Computed values

We ran LDA on CaB6 (space group Pm-3m) (remark: doubtful: it includes the strain energy of another functional's geometry) and found that its heat of formation is -0.39 eV atom⁻¹. When CaB6 (Pm-3m) is measured, the formation enthalpy is -28.6 kcal/mol (298 K). When wurtzite GaN (space group P6_3mc, #186) (uniaxial ε_[0001] = -3%, ε_⊥ = 0) is calculated with PBE, the computed minimum direct band gap is 1.895 eV. Measurements on unstrained GaN (P63mc) find a band gap of 3.39 eV (bulk).